Calculated properties

[EV93] tetragonal Ac2SeSCl2 (space group P-4m2, No. 115): one-third of the trace of the high-frequency dielectric tensor = 4.463, isotropically averaged refractive index n(λ → ∞) = 2.113, ne − no = 0.000
[rVV10] trigonal HgO (mercury oxide) (space group P3_221, No. 154), +3% biaxial strain in the (11-20) plane: wavenumber of the lowest-lying optical phonon at the Brillouin zone centre (negative if imaginary) = 33.35 cm⁻¹